[GGA-PBEsol] Pb₂ZrTiO₆ [P4mm] (remark: doubtful): effective mass of electrons = 0.83 m_0
[GGA-PBEsol] NbMoCSi [P3m1] (remark: without LO-TO splitting): highest optical phonon frequency at Γ = 636 cm-1
[GGA-PBEsol] BaSrPbSnO₆ [P3m1]: harmonic average of the effective mass of holes over crystal directions = 2.412 m_0
[PBE+D3(BJ)] Al2NP [P-6m2]: volume = 19.2 Å³ per atom
[r²SCAN] Ni₇AuIn₄ [P2/m]: a = 5.288 Å, b = 4.230 Å, unit-cell parameter c = 7.534 Å, calculated density = 10.52 g/cc, average nearest-neighbor distance = 2.572 Å, lattice parameter β (conventional cell) = 92.05 degrees
[PBE+U] tetragonal BaTiO₃, under biaxial strain of +2.4% in the (100) plane: lowest optical-branch frequency at the BZ center (negative for an imaginary mode) = -152.5 cm-1
[r²SCAN] AlSc₂N₃ [C2/m]: a = 15.99 Å, b = 3.091 Å, unit-cell parameter c = 5.355 Å, calculated density = 4.233 g/cc, average nearest-neighbor distance = 2.165 Å
[rev-vdW-DF2] VReS₂Te₂ [P6̄m2], fixed NbReS₂Te₂ cell: mean density of states in a window of roughly ±0.2 eV centred on EF = 0.634 states/eV per atom, spin polarization ratio near the Fermi energy = -15.59 %, largest single-site spin moment (m_max) = 0.787 Bohr magnetons
[GGA-PBEsol] ordered In₀.₅Ga₀.₅P [P3m1]: harmonic average of the effective mass of holes over crystal directions = 0.173 m_0
[r2SCAN+D3(BJ)] Cu₂S [Cmcm]: incompressibility = 62 GPa
[GGA-PBE] GaAlSb2 [Cm], +6.75% shear strain between [100] and [010]: average nearest-neighbor distance = 2.676 Å, shortest Al–neighbor distance in the first coordination shell = 2.676 Å, maximum distance from Al to its first-shell neighbors = 2.707 Å
[LDA] PtAl2 [I4/mmm], -3% biaxial strain in the (001) plane: mean density of states in a window of roughly ±0.2 eV centred on EF = 0.224 states/eV per atom, average band velocity magnitude at EF = 9.774 10⁵ m/s
[PBE0@PBE] K₂TaNbO₆ [P4/mmm]: calculated band gap = 4.20 eV; vs measured: KTa0.5Nb0.5O3 (alloy): band gap 3.6 eV
[GGA-PBE] Ba2HfO4 [I4/mmm]: G_VRH = 59.51 GPa, E_VRH = 151.1 GPa, single-crystal elastic constant C11 = 221.5 GPa, single-crystal elastic constant C12 = 54.85 GPa, single-crystal elastic constant C13 = 63.01 GPa
[r²SCAN] ordered Ge₀.₈₇₅Si₀.₁₂₅ [Cmm2]: volume = 22.4 Å³ per atom
[MACE-MPA-0 (machine-learned potential)] Ag12Sn3Sb [Pmm2]: incompressibility = 65 GPa